First-principles data

Q: What does G0W0 with spin-orbit coupling give for Ga2MoO6 in P42/mnm?
A: The computed VBM–CBM gap is 2.03 eV.

Q: What does BEEF-vdW, on RPBE's structures give for a Bi1 Cu1 Sr1(10-12) slab in P6_3/mmc, no. 194?
A: The H adsorption energy (BEEF-vdW) is -0.62 eV, the adsorption energy ΔE_ads of CH3 calculated with the BEEF-vdW functional is 0.14 eV and the hydrogen adsorption energy minus CH3 adsorption energy calculated with the BEEF-vdW functional is -0.76 eV.

Task: estimate the HSE result for AgZnInTe3 in Cm.
Answer: computed minimum direct band gap 1.02 eV

Q: What does r²SCAN give for an Al19 Co6(310) slab in C2/m, no. 12 (spin polarisation off)?
A: The surface energy σ is 1.51 J/m^2.

Q: What does r²SCAN+rVV10 give for a silicon monotelluride(0001) slab in P-3m1, no. 164?
A: The work function Φ is 3.98 eV.

Q: What does r²SCAN+rVV10 give for Ba1 O6 Pb1 Si2 in Cmcm, no. 63?
A: The crystal density is 5.35 g cm⁻³, the ΔE vs. competing phases is -20 meV/atom and the cohesive energy is 6.07 eV/atom.

Q: What does HSE give for anti-Ruddlesden–Popper Ca4Bi2O?
A: The computed minimum direct band gap is 1.73 eV.

Task: estimate the r²SCAN result for the (112) surface of Dy2Ir2Zn in Immm.
Answer: surface energy σ 1.39 J/m^2